Zn₂Pd₃O₈ (#12)
functional: hybrid DFT (HSE06)
clamped-ion dielectric permittivity ε(∞): 6.71
optical index n: 2.59
birefringence: 0.593
reflectance in the transparent region below the gap: 0.196
electronic polarisability: 22.9 Å³ per formula unit

Th₂N₂S (#164)
functional: DFT (r2SCAN)
clamped-ion dielectric permittivity ε(∞): 7.06
vibrational part of the static dielectric constant: 14.8
optical index n: 2.66
birefringence: 0.011
reflectance in the transparent region below the gap: 0.205
electronic polarisability: 15.5 Å³ per formula unit